DFT results

Task: estimate the r2SCAN+rVV10 result for C₅H₇Cl₂NO₂ in P2₁/c, monoclinic.
Answer: dNN(H–O) 0.98 Å, dNN(H–N) 1.05 Å, dNN(C–H) 1.08 Å, dNN(C–O) 1.30 Å, dNN(C–N) 1.35 Å and dNN(C–Cl) 1.71 Å

Task: estimate the r2SCAN+rVV10 result for Cs3LiTh2S6 in C2/m.
Answer: dNN(Th–S) 2.80 Å, dNN(Li–S) 2.88 Å and dNN(Cs–S) 3.45 Å

Q: What does DFT-r2SCAN give for LiLa₄AlO₈ in Cmmm, orthorhombic?
A: The dNN(Al–O) is 1.82 Å, the dNN(Li–O) is 1.96 Å and the dNN(La–O) is 2.33 Å.

Q: What does DFT-r2SCAN give for V₄Ge₂N in Pbam, orthorhombic?
A: The dNN(V–N) is 1.98 Å and the dNN(V–Ge) is 2.51 Å.